DFT results

r2SCAN + spin-orbit coupling predicts that Rb2PBr5 in I4mm has a spin splitting of the valence band of 11 meV, a coefficient α of the SOC-induced valence-band spin splitting of 0.15 eV Å and a conduction-electron spin splitting of 0.00 meV.